Compound; Case; Theory; net unpaired spin inside the atomic Voronoi polyhedron [electrons]
monoclinic hafnium oxide; Al–Nb complex (AlHf–NbHf), charge -1, spin 1/2, about C1 symmetry, nucleus: Nb with 7 O at 2.02 to 2.25 Å, part of the defect and with the most spin; r²SCAN on HSE06 geometries; 0.730